Simulation summary

formula & case & theory & remark & ground-state Bader charge of Ir [e] & atoms-in-molecules (AIM) charge on Ir with the core vacancy present and its charge counted [e] \\
\hline
(111) surface of iridium with 25% of its fcc hollows occupied by oxygen in a 2×2 superstructure & surface Ir atom (bonded to O and 9 Ir, and to Ru of the adsorbate; 1.2 Å below the adsorbate-free surface's top heavy atom) beside the adsorbed product of the step Ru(EtCp)2 → Ru(EtCp)* + EtCp*, surface concentration Γ = 0.98 nm⁻² & r2SCAN on r2SCAN+rVV10 geometries & the product may have lower forms & 0.15 & -0.02 \\